DFT-r2SCAN run on SrMg3SnN4 (Cm), +1.5% equibiaxial strain in (001) finished: calculated band gap = 1.42 eV
DFT-PBEsol run on MoVP (P-62m) finished: calculated band gap = 0.00 eV
DD-r²SCANH run on AgAlSiTe2Se2 (C2) finished: calculated band gap = 2.77 eV
MN12-SX run on Ga2SSe2 (Imm2) finished: calculated band gap = 2.45 eV